DFT results

transition-state theory on rev-vdW-DF2//r2SCAN+rVV10 predicts that tetrakis(dimethylamido)hafnium adsorbed on a full inhibitor layer of (diethylamino)trimethylsilane (bound by SiMe3(NEt2) → SiC7H18N* + ½ H2; 2.0 per nm²), less one molecule per cell, on bare tungsten(110) (1.48 nm² cell) (remark: not checked against measurements; with estimated vibrations) has an Arrhenius Ea for molecular desorption at 250 °C of 1.40 eV, a log10(k_des/s⁻¹) for molecular desorption at 150 °C of 7.0, a log10(k_des/s⁻¹) for molecular desorption at 250 °C of 10.2 and a log10(k_des/s⁻¹) for molecular desorption at 350 °C of 12.3.
RPBE ΔSCF on r2SCAN+rVV10 geometries gives a C atom (in C6H18N3Ti; bonded to 3 H and N; C-N 1.46 Å; one of 5 alike) of the adsorbed product of the step Ti(NMe2)4 → Ti(NMe2)3* + NMe2* on bare Mo(110) (coverage 0.89 per nm²) (remark: its lab check passed, but had no case like this; the product may have lower forms) a binding energy of the C 1s photoemission line (zero at the Fermi level, calibrated using one measured line) of 285.61 eV.
PBEsol on r2SCAN+rVV10 geometries predicts that bulk tetragonal (P42/nmc) ZrO2 (clamped to the polar phase's lattice in its (100) plane, pseudocubic indices, fourfold axis in the plane along the polar phase's long axis) (remark: not checked against measurements) has an energy relative to the polar phase at that lattice of 36 meV per formula unit.
r²SCAN predicts that B19 IrW (r2SCAN structure, axes b < a < c) has a ⟨vF⟩ of 6.88 ×10⁵ m/s.
HSE06+rVV10 on r2SCAN+rVV10 geometries gives one Hf atom on free-standing pristine monolayer 1T-PtSe2 (remark: not checked against measurements; may not be converged) a cross-layer diffusion barrier starting at the landing site of 1.63 eV.
r2SCAN ΔSCF on HSE06 geometries predicts that a Hf atom (bonded to 6 O at 1.92 to 2.28 Å; 2.9 Å from the defect's centre; 0.4 Å into the amorphous HfO2 from the interface) at interstitial H (charge +1; 2.1 Å into the amorphous SiO2 from the interface) in a stack of amorphous HfO2 on an amorphous SiO2 substrate (remark: atoms' shifts narrowly missed their lab check; one small model of the interface; the frozen core made Hf's shifts 21% too large in test molecules) has an EB(Hf 4f, with defect) − EB(Hf 4f, same atom without defect) of 0.69 eV.
r2SCAN+rVV10 predicts that the reaction O-H* + Hf(NMe2)4 → O-Hf(NMe2)3* + HNMe2 (Hf(NMe2)4 = tetrakis(dimethylamido)hafnium) at a full inhibitor layer of pivalic acid (bound by tBuCOOH + OH* → C5H9O2* + H2O; 3.3 per nm²) on amorphous HfO2 with 6.7×10¹⁴ OH/cm² (1.19 nm² cell) (remark: a surface atom is drawn up, over an unknown barrier; an unconfirmed saddle; one patch of a glass that a learned potential made) has a reacting H–N bond distance at the saddle point of 1.50 Å, a reacting Hf–O bond distance at the saddle point of 2.33 Å, a reacting O–H bond distance at the saddle point of 1.09 Å and a reacting Hf–N bond distance at the saddle point of 2.23 Å.
ωB97M-V//ωB97X-D3(BJ) gives the gas-phase dissociative electron attachment e⁻ + POI → PO⁻ + I (remark: not checked against measurements) a thermochemical threshold at 0 K of 1.21 eV.
optB88-vdW//r2SCAN+rVV10 predicts that the reaction O-H* + SiHCl3 → O-SiHCl2* + HCl on dehydrated amorphous SiO2 with 1.4 free OH groups per nm² and strained, exposed Si atoms (1.45 nm² cell) (remark: not checked against measurements; one patch of a glass that a learned potential made; the slab has a lower form) has an energy change of reaction from isolated reactants to adsorbed products of -0.93 eV, a net reaction energy with reactants and products at infinite separation of -0.64 eV and an E_des of the gaseous product of 0.29 eV.
GGA-PBEsol predicts that a substitutional copper impurity at the gallium site (Cu_Ga) in 3C-gallium monophosphide (charge -2) has a d(Cu–P) for the 4 closest P atoms of 2.25 Å and a stretching force constant between copper and each of its 4 nearest phosphorus atoms of 4.8 eV/Å².
DD-PBE0 on HSE06 geometries predicts that a substitutional sodium impurity at the gallium site (Na_Ga) in α-gallium mononitride (charge -1, spin 1/2, about Cs symmetry, nucleus: Ga with 4 N at 1.93 to 1.94 Å, 1.94 Å from the atom with the most spin, mean of 2 alike) has a ⁶⁹Ga quadrupole coupling constant of 14.5 MHz and a site spin magnetisation (Voronoi-cell integration) of -0.006 electrons.
RPBE//rev-vdW-DF2 gives the reaction Si3H8* → SiH3SiHSiH3* + H* on Ru/Si-terminated CsCl-type RuSi(110) precovered with 1.2 dmbd per nm² (1.7 nm² cell, dmbd: 2,3-dimethylbutadiene) (remark: an adsorbate has partly split; it may split as it lands; the surface itself rearranges) an intrinsic activation energy of the surface step, from the adsorbed reactant of 0.84 eV.
RPBE//rev-vdW-DF2 predicts that the reaction C6H6* → cyclo[CCHCHCHCHCH]* + H* on Si-terminated tetragonal MoSi2(112) precovered with 16.9 Si per nm² (1.24 nm² cell) (remark: not checked against measurements; the surface itself rearranges; the layer rearranges into a lower form than its reference; the layer has a lower arrangement that the search missed) has a reaction energy at infinite separation of the adsorbed species of -0.95 eV.
ωB97M-V/C-PCM//B3LYP-D4 gives the aqueous reaction SiF3(CH3) + HF → CH4 + SiF4 (undissociated molecules at 1 mol/L in pure water, no explicit solvent) (remark: checked against only a few measurements) a free-energy change ΔG from reactants to products at 25 °C of -100.1 kJ mol⁻¹.
transition-state theory on rev-vdW-DF2//r2SCAN+rVV10 predicts that the reaction N-H* + Ru(tmm)(CO)3 → N-Ru(CO)3(tmm·H)* (Ru(tmm)(CO)3 = tricarbonyl(trimethylenemethane)ruthenium) at a full inhibitor layer of acetylacetone (enol) (bound by Hacac + NH2* → C5H7O2* + NH3; 3.4 per nm²) on amorphous Si3N4 with surface densities of 4.3 NH2 and 4.3 NH per nm² (1.16 nm² cell, gas at 10 Pa) (remark: not checked against measurements; from a constrained structure, not a true saddle; its edge-sharing tetrahedra may be unusually reactive; one patch of a glass that a learned potential made; the final products' energy is unknown; the slab has a lower form; with estimated vibrations) has a log10 of the site-normalised net rate (s⁻¹) at 150 °C, parallel reactions not considered of -44.1, a log10 of the site-normalised net rate (s⁻¹) at 250 °C, parallel reactions not considered of -35.8 and a log10 of the site-normalised net rate (s⁻¹) at 350 °C, parallel reactions not considered of -30.1.
transition-state theory on optB88-vdW//r2SCAN+rVV10 gives the reaction C2H5S* → C2H4 + SH* at a full inhibitor layer of ethanethiol (bound by EtSH → C2H5S* + ½ H2; 6.1 per nm²) on bare copper(111) (1.48 nm² cell) (remark: r2SCAN+rVV10 missed its lab check on layers' densities and losses; with estimated vibrations) an Arrhenius Ea of the forward reaction at 250 °C of 1.54 eV, a base-10 logarithm of the forward rate constant in s⁻¹ at 250 °C of -1.5, a base-10 logarithm of the reverse rate coefficient in s⁻¹ at 250 °C of 7.2 and a log10 of the rate coefficient for desorption of the gaseous product in s⁻¹ at 250 °C of 13.0.